3C-SiC (space group F-43m), Rh on Si's site, 3C polytype, charge 0, spin 1/2, about C3v symmetry, nucleus: Si with 4 C at 1.86 to 1.89 Å, 3.1 Å from the atom with the most spin, mean of 3 alike
functional: r2SCAN on HSE06 geometries
remark: the isotropic part lacks core polarization
Fermi-contact hyperfine coupling a for silicon-29: 11.6 MHz
anisotropic ²⁹Si hyperfine constant b (A∥ = a + 2b): -0.36 MHz

β-silicon nitride (space group P6_3/m, #176), Hf_Si–Al_Si complex, charge 0, spin 1/2, about Cs symmetry, nucleus: Si with 4 N at 1.71 to 1.72 Å, 1.72 Å from the atom with the most spin
functional: HSE
remark: the isotropic part lacks core polarization
Fermi-contact hyperfine coupling a for silicon-29: 25.1 MHz
anisotropic ²⁹Si hyperfine constant b (A∥ = a + 2b): 0.36 MHz